DFT results

| formula | symmetry | theory | VBM depth below vacuum [eV] |
|---|---|---|---|
| (210)-oriented LiCaSb surface | Pnma, orthorhombic | r2SCAN+rVV10 | 4.32 |